NiAs-type manganese(II) selenide
functional: hybrid DFT (HSE06)
calculated electronic band gap: 2.11 eV
experiment: MnSe (NaCl type, Fm-3m): band gap 2.5 eV